First-principles data

Compound  Space group  Theory  E_f [eV per atom]
Be7Se2I10  C222  r2SCAN  -0.67
Ca2CrSbO6  R3  r2SCAN+U  -2.61
OsIrB2  Imm2  r2SCAN  -0.23
TbFe3B4O12  R32, no. 155  r2SCAN+U  -2.50
Er2Ba3O6  C2/m, no. 12  HSE06  -2.94
NiFeO(PO4)  Pnma  r2SCAN+U  -2.00
Ni2Sc5Y  P2_1/m, no. 11  PBE  -0.27
PdLaGe  C2/m, no. 12  r2SCAN  -0.94
FeCoF6  P2_1, no. 4  r2SCAN+U  -2.34
CoPS  Pca2_1, no. 29  r2SCAN+rVV10  -0.65
Bi2Au3Cs3  R-3m, no. 166  r2SCAN  -0.48
Fe3Ti3SiAs2  P-62m, no. 189  PBE  -0.74
Ta3C2  Fddd, no. 70  PBE  -0.59
Sn2Au3Rb3  R-3m, no. 166  r2SCAN  -0.34
CoAsS  P213  PBE  -0.45
BiPd2Y5  I4/mcm, no. 140  r2SCAN  -0.76